Formula & Symmetry & Case & Method & Remark & Result & expt. \\
\hline
tetragonal Y$_2$Sc$_2$Ge$_2$N & I4/mmm & - & r2SCAN meta-GGA & - & lattice constant a 4.298 Å; lattice constant c 15.13 Å & - \\
Ta2NbV2N5 & P3m1 & Ti substituting for V (site 1 of 2), 1 in 8 & r2SCAN meta-GGA & - & lattice constant a 2.882 Å; lattice constant c 13.92 Å; mean distance from the doped site to its 6 nearest neighbours 2.136 Å; change in volume per atom 0.560 % & - \\
trigonal BaMgAsH & P3m1 & - & HSE06 hybrid DFT & - & lattice constant a 4.500 Å; lattice constant c 5.083 Å; density 4.426 g/cm³; mean distance to the nearest neighbour 2.280 Å; mean distance from As to its 3 nearest neighbours 2.631 Å & - \\
orthorhombic Sc$_3$InN$_4$ & Pmmn & $\mathrm{Mn_{Sc}}$ center (site 2 of 3), 1 in 12 & r2SCAN meta-GGA & - & lattice constant a 3.194 Å; lattice constant b 4.563 Å; lattice constant c 12.72 Å; mean distance from the doped site to its 6 nearest neighbours 2.223 Å; change in volume per atom -0.865 % & - \\
trigonal MgZn$_3$Se$_2$Te$_2$ & P3m1 & - & r2SCAN meta-GGA & - & lattice constant a 4.207 Å; lattice constant c 13.97 Å & - \\
orthorhombic V$_3$Rh$_2$ & Fmmm & - & r2SCAN meta-GGA & - & lattice constant a 4.169 Å; lattice constant b 4.175 Å; lattice constant c 15.57 Å; density 8.791 g/cm³; mean distance to the nearest neighbour 2.522 Å; mean distance from Rh to its 4 nearest neighbours 2.513 Å & - \\
hcp Ca & - & - & r2SCAN meta-GGA & - & lattice constant a 3.933 Å; lattice constant c 6.487 Å; density 1.532 g/cm³; mean distance to the nearest neighbour 3.933 Å; shortest distance between two atoms 3.933 Å & a = 3.99 Å (hcp, Mg type); Ca (fcc, Fm-3m): density = 1.53 g/cm³ (293 K) \\
L12 TiCo$_3$ & - & $\mathrm{Li_{Ti}}$ center, 1 in 8 & r2SCAN meta-GGA & doubtful & lattice constant a 3.585 Å; mean distance from the doped site to its 12 nearest neighbours 2.505 Å; change in volume per atom -0.136 % & - \\
monoclinic Ga$_3$AlN$_3$P & Pm & $\mathrm{Si_{N}}$ center (site 1 of 3), 1 in 12 & r2SCAN meta-GGA & - & lattice constant a 5.578 Å; lattice constant b 3.377 Å; lattice constant c 5.793 Å; mean distance from the doped site to its 4 nearest neighbours 2.305 Å; change in volume per atom 4.348 % & - \\
MgSc14Hf & P4/mmm & - & r2SCAN meta-GGA & - & lattice constant a 6.521 Å; lattice constant c 9.290 Å & - \\
Ag2TeS2Se & Cmc21 & Sb substituting for Se, 1 in 4 & r2SCAN meta-GGA & - & lattice constant a 11.20 Å; lattice constant b 8.522 Å; lattice constant c 6.672 Å; mean distance from the doped site to its 3 nearest neighbours 2.768 Å; change in volume per atom -1.592 % & - \\
hexagonal Ca$_3$Ag$_3$PSb$_2$ & P$\bar{6}$2m & - & r2SCAN meta-GGA & - & lattice constant a 7.391 Å; lattice constant c 4.455 Å; density 5.660 g/cm³; mean distance to the nearest neighbour 2.865 Å; mean distance from Ag to its 12 nearest neighbours 3.169 Å & - \\
hexagonal MgB$_2$ & - & $\mathrm{Zn_{Mg}}$ center, 1 in 24 & r2SCAN meta-GGA & - & lattice constant a 3.069 Å; lattice constant c 3.499 Å; mean distance from the doped site to its 12 nearest neighbours 2.488 Å; change in volume per atom -0.268 % & - \\
A15 Mo$_3$Si & Pm$\bar{3}$n & $\mathrm{Rh_{Si}}$ center, 1 in 8 & r2SCAN meta-GGA & - & lattice constant a 4.894 Å; mean distance from the doped site to its 12 nearest neighbours 2.759 Å; change in volume per atom 0.575 % & - \\
In3Ga3P4As2 & Pmm2 & - & r2SCAN meta-GGA & - & lattice constant a 4.047 Å; lattice constant b 4.055 Å; lattice constant c 17.35 Å & - \\
Ca4SeTe3 & Cmmm & S substituting for Se, 1 in 4 & r2SCAN meta-GGA & - & lattice constant a 8.862 Å; lattice constant b 12.52 Å; lattice constant c 4.422 Å; mean distance from the doped site to its 6 nearest neighbours 3.006 Å; change in volume per atom -0.623 % & - \\
y-Y$_2$Si$_2$O$_7$ & - & $\mathrm{Cr_{Si}}$ center (site 2 of 2), 1 in 8 & HSE06 hybrid DFT & - & lattice constant a 5.090 Å; lattice constant b 8.054 Å; lattice constant c 7.375 Å; mean distance from the doped site to its 4 nearest neighbours 1.746 Å; change in volume per atom 0.769 % & - \\
cubic CoPd$_7$ & Fm$\bar{3}$m & - & r2SCAN meta-GGA & - & lattice constant a 7.766 Å & - \\
hexagonal MoRu$_5$ & P$\bar{6}$m2 & $\mathrm{Ni_{Ru}}$ center (site 4 of 6), 10% Ni & r2SCAN meta-GGA & - & lattice constant a 2.710 Å; lattice constant c 25.72 Å; mean distance from the doped site to its 12 nearest neighbours 2.655 Å; change in volume per atom -1.526 % & - \\
hexagonal Zr$_2$Co$_{12}$P$_7$ & P$\bar{6}$ & $\mathrm{B_{P}}$ center (site 1 of 3), 1 in 14 & DFT (PBEsol) & - & lattice constant a 8.745 Å; lattice constant c 3.515 Å; mean distance from the doped site to its 3 nearest neighbours 2.008 Å; change in volume per atom -1.029 % & - \\
trigonal Ti$_2$Mo$_2$CN$_3$ & P3m1 & - & r2SCAN meta-GGA & - & lattice constant a 2.892 Å; lattice constant c 11.03 Å & - \\
ilmenite CdSnO3 & R-3 & N substituting for O, 1 in 24 & r2SCAN meta-GGA & - & lattice constant a 5.483 Å; lattice constant c 15.04 Å; mean distance from the doped site to its 3 nearest neighbours 2.158 Å; change in volume per atom 0.491 % & - \\
monoclinic Hf$_4$NiGe$_4$ & C2/m & - & r2SCAN meta-GGA & - & lattice constant a 9.867 Å; lattice constant b 3.753 Å; lattice constant c 8.850 Å; density 11.44 g/cm³; mean distance to the nearest neighbour 2.563 Å; β of the conventional cell 109.7 ° & - \\
orthorhombic MgCd$_3$Hf$_4$Bi$_4$ & Amm2 & - & r2SCAN meta-GGA & doubtful: the k-mesh, or the interpolation on it, may be too coarse & lattice constant a 6.304 Å; lattice constant b 6.330 Å & - \\